DFT results

At the DFT-PBEsol level, cubic Co7Mn (Fm-3m) (+1% biaxial strain in the (001) plane) shows a theoretical density of 9.269 g/cm3, an average nearest-neighbor distance of 2.447 Å, a shortest Mn–neighbor distance in the first coordination shell of 2.447 Å, a distance from Mn to its farthest first-shell neighbor of 2.473 Å and a lattice strain Δd/d0 of the (001) planes of -1.099 %.

According to GW (G0W0 from PBEsol), tetragonal BeSeTeZn (I-4m2) has a theoretical E_gap of 2.46 eV.

According to vdW-DF2, rhombohedral Al4C5Zr2 (R-3m) (+1.5% biaxial strain in the (10-10) plane, other dimensions held) has a D(E) averaged from about 0.4 eV below to about 0.4 eV above EF of 0.164 states/eV per atom.

According to EAM (force field), Fe6CoNi5 (P2/m) (at 6 GPa) has a volume of 10.9 A^3/atom.

At the DFT-r2SCAN level, orthorhombic AgCo4Nb2W (Pmmm) (+3% uniaxial strain along [100]) shows an a of 3.840 Å, a b lattice parameter of 3.785 Å, a c of 7.427 Å, a theoretical density of 10.97 g/cm3, an average nearest-neighbor distance of 2.581 Å and a shortest Co–neighbor distance in the first coordination shell of 2.518 Å.

At the DFT-r2SCAN level, hexagonal CuGaU (P-62m) (remark: doubtful) shows a bulk modulus B of 88 GPa.

At the PET-OMat-S (machine-learned potential) level, orthorhombic Ga5InP6 (Pmm2) shows a Debye temperature from elastic constants of 386.9 K.

At the rev-vdW-DF2 level, trigonal CuF6Sb (P3m1) shows an E_form of -2.02 eV per atom.